Calculated properties

We ran HSE06+D3 on monoclinic NaBO2 (space group #15) and found that its calculated density is 2.587 g/cm³, its mean nearest-neighbour distance is 1.668 Å, its cell length a is 6.214 Å, its b-axis lattice constant is 8.172 Å, its c is 3.985 Å and its β angle of the conventional unit cell is 123.4 °. In experiments on NaBO2 (hexagonal, R-3c), the density is 2.464 g/cm³.
We ran r²SCAN on trigonal Ta2Nb3WC6 (space group #156) and found that its calculated density is 11.23 g/cm³, its mean nearest-neighbour distance is 2.218 Å, its cell length a is 3.150 Å, its c is 15.43 Å and its average W-site bond length (6 nearest neighbors) is 2.195 Å.
We ran r²SCAN on Mg2AuAl3 (space group R-3m) and found that its calculated density is 5.048 g/cm³, its mean nearest-neighbour distance is 2.819 Å, its cell length a is 5.340 Å, its c is 13.05 Å and its average Au-site bond length (6 nearest neighbors) is 2.666 Å.
When cubic ScCu2Zn (space group #225) is calculated with r²SCAN, the calculated density is 6.849 g/cm³, the mean nearest-neighbour distance is 2.654 Å, the cell length a is 6.129 Å and the average Cu-site bond length (8 nearest neighbors) is 2.654 Å.
We ran r²SCAN on tetragonal Li2BaSiS4 (space group #121) and found that its calculated density is 2.901 g/cm³, its mean nearest-neighbour distance is 2.364 Å, its cell length a is 6.601 Å, its c is 8.082 Å and its average Ba-site bond length (8 nearest neighbors) is 3.240 Å.
We ran r²SCAN on cubic LiCo2Si (space group #225) and found that its calculated density is 6.418 g/cm³, its mean nearest-neighbour distance is 2.342 Å, its cell length a is 5.409 Å and its average Li-site bond length (8 nearest neighbors) is 2.342 Å.
We ran GGA-PBEsol on SrAgSn3 (space group I4mm) and found that its calculated density is 6.697 g/cm³, its mean nearest-neighbour distance is 2.907 Å, its cell length a is 4.933 Å, its c is 11.24 Å and its average Sr-site bond length (17 nearest neighbors) is 3.758 Å.
When TaCuIrAl (space group Pmmm) is calculated with GGA-PBEsol, the calculated density is 13.22 g/cm³, the mean nearest-neighbour distance is 2.652 Å, the cell length a is 3.369 Å, the b-axis lattice constant is 4.096 Å, the c is 4.221 Å and the average Cu-site bond length (12 nearest neighbors) is 2.764 Å.
We ran r²SCAN on trigonal MgP2O6 (space group #162) and found that its calculated density is 3.906 g/cm³, its mean nearest-neighbour distance is 1.742 Å, its cell length a is 4.466 Å, its c is 4.485 Å and its average P-site bond length (6 nearest neighbors) is 1.697 Å. When MgP2O6 (amorphous) is measured, the density is 2.43 g/cm³ (melt-quenched glass).
We ran HSE on cubic LiK2AlCl6 (space group #225) and found that its calculated density is 2.292 g/cm³, its mean nearest-neighbour distance is 2.579 Å, its cell length a is 9.800 Å and its average K-site bond length (12 nearest neighbors) is 3.467 Å.
When Ga2Al5As5Bi2 (space group R3m) is calculated with r²SCAN, the calculated density is 5.014 g/cm³, the mean nearest-neighbour distance is 2.504 Å, the cell length a is 4.142 Å, the c is 71.36 Å and the average Bi-site bond length (4 nearest neighbors) is 2.656 Å.
We ran r²SCAN on Ba2PtZn (space group Amm2) and found that its calculated density is 6.735 g/cm³, its mean nearest-neighbour distance is 2.940 Å, its cell length a is 4.573 Å, its b-axis lattice constant is 4.657 Å, its c is 12.39 Å and its average Ba-site bond length (7 nearest neighbors) is 3.461 Å.
When monoclinic BaCu2SiTe3Se (space group #8) is calculated with GGA-PBEsol, the calculated density is 5.880 g/cm³, the mean nearest-neighbour distance is 2.546 Å, the cell length a is 9.510 Å, the b-axis lattice constant is 9.480 Å, the c is 6.266 Å and the β angle of the conventional unit cell is 131.1 °.
When tetragonal Ga4P2AsSb (space group #121) is calculated with r²SCAN, the calculated density is 4.888 g/cm³, the mean nearest-neighbour distance is 2.431 Å, the cell length a is 5.672 Å, the c is 11.35 Å and the average Ga-site bond length (4 nearest neighbors) is 2.459 Å.
We ran HSE on monoclinic SrHfNb2O8 (space group #12) and found that its calculated density is 4.727 g/cm³, its mean nearest-neighbour distance is 1.902 Å, its cell length a is 9.221 Å, its b-axis lattice constant is 6.026 Å, its c is 7.333 Å and its β angle of the conventional unit cell is 91.09 °.
We ran r²SCAN on hexagonal TiO3 (space group #194) and found that its calculated density is 2.865 g/cm³, its mean nearest-neighbour distance is 1.913 Å, its cell length a is 5.601 Å, its c is 4.091 Å and its average Ti-site bond length (6 nearest neighbors) is 1.913 Å.
We ran r²SCAN on tetragonal HfInN2 (space group #123) and found that its calculated density is 10.79 g/cm³, its mean nearest-neighbour distance is 2.299 Å, its average distance from Hf to its 6 nearest neighbors is 2.312 Å and its average distance from In to its 6 nearest neighbors is 2.312 Å.
We ran r²SCAN on trigonal RbLiZrF6 (space group #149) and found that its calculated density is 3.198 g/cm³, its mean nearest-neighbour distance is 2.109 Å, its cell length a is 5.412 Å, its c is 6.093 Å and its average Rb-site bond length (6 nearest neighbors) is 2.824 Å.
We ran r²SCAN on hexagonal K2ZrH6 (space group #189) and found that its calculated density is 2.519 g/cm³, its mean nearest-neighbour distance is 2.160 Å, its cell length a is 6.349 Å, its c is 3.313 Å and its average Zr-site bond length (9 nearest neighbors) is 2.044 Å.
When orthorhombic K2MgBrClI2 (space group #71) is calculated with HSE, the calculated density is 3.249 g/cm³, the mean nearest-neighbour distance is 2.928 Å, the cell length a is 4.998 Å, the b-axis lattice constant is 5.363 Å, the c is 17.99 Å and the average distance from Cl to its 2 nearest neighbors is 2.499 Å.
We ran r²SCAN on tetragonal NiZn3 (space group #139) and found that its calculated density is 8.416 g/cm³, its mean nearest-neighbour distance is 2.550 Å, its cell length a is 3.607 Å, its c is 7.731 Å and its average Zn-site bond length (12 nearest neighbors) is 2.612 Å.
We ran r²SCAN on Ca3CdRu2Zn6 (space group R3m) and found that its calculated density is 6.399 g/cm³, its mean nearest-neighbour distance is 2.763 Å, its cell length a is 5.384 Å, its c is 25.65 Å, its average distance from Ca to its 16 nearest neighbors is 3.170 Å and its average distance from Cd to its 16 nearest neighbors is 3.150 Å.
When tetragonal TiAuIn2 (space group #123) is calculated with r²SCAN, the calculated density is 10.30 g/cm³, the mean nearest-neighbour distance is 2.977 Å, the cell length a is 4.326 Å, the c is 4.090 Å and the average In-site bond length (12 nearest neighbors) is 3.004 Å.
When hexagonal GeC (space group #187) is calculated with r²SCAN, the calculated density is 6.319 g/cm³, the mean nearest-neighbour distance is 2.237 Å, the cell length a is 3.056 Å, the c is 2.750 Å and the shortest distance between germanium and a neighbouring atom is 2.237 Å.
When hexagonal BaRh3Ge2 (space group #191) is calculated with r²SCAN, the calculated density is 8.954 g/cm³, the mean nearest-neighbour distance is 2.649 Å, the cell length a is 5.862 Å, the c is 3.685 Å and the average Ge-site bond length (6 nearest neighbors) is 2.502 Å.
We ran r²SCAN on hexagonal Cu6AuAl (space group #187) and found that its calculated density is 9.955 g/cm³, its mean nearest-neighbour distance is 2.566 Å, its cell length a is 5.246 Å, its c is 4.235 Å and its average Au-site bond length (12 nearest neighbors) is 2.632 Å.
We ran HSE on monoclinic Mg2Bi3As (space group #5) and found that its calculated density is 6.768 g/cm³, its mean nearest-neighbour distance is 2.734 Å, its cell length a is 9.565 Å, its b-axis lattice constant is 9.006 Å, its c is 4.981 Å and its β angle of the conventional unit cell is 120.9 °.
We ran r²SCAN on TaV3 (space group Fm-3m) and found that its calculated density is 9.543 g/cm³, its mean nearest-neighbour distance is 2.662 Å, its cell length a is 6.147 Å and its average Ta-site bond length (8 nearest neighbors) is 2.662 Å.
We ran r²SCAN+D3(BJ) on W2NbS3Se3 (space group Cm) and found that its calculated density is 7.471 g/cm³, its mean nearest-neighbour distance is 2.453 Å, its cell length a is 17.14 Å, its b-axis lattice constant is 3.298 Å, its c is 6.548 Å and its β angle of the conventional unit cell is 107.5 °.
We ran r²SCAN on tetragonal HfTaW2Mo4 (space group #123) and found that its calculated density is 14.04 g/cm³, its mean nearest-neighbour distance is 2.767 Å, its cell length a is 4.526 Å, its c is 6.411 Å and its average Hf-site bond length (8 nearest neighbors) is 2.786 Å.
When orthorhombic Ba8Sb3As (space group #38) is calculated with r²SCAN, the calculated density is 5.022 g/cm³, the mean nearest-neighbour distance is 3.489 Å, the cell length a is 7.373 Å, the b-axis lattice constant is 7.369 Å, the c is 18.73 Å and the average distance from As to its 9 nearest neighbors is 3.630 Å.
We ran r²SCAN on Ba2Ga4SeS3Te4 (space group Pm) and found that its calculated density is 4.591 g/cm³, its mean nearest-neighbour distance is 2.561 Å, its cell length a is 6.506 Å, its b-axis lattice constant is 11.63 Å, its c is 6.729 Å and its β angle of the conventional unit cell is 118.3 °.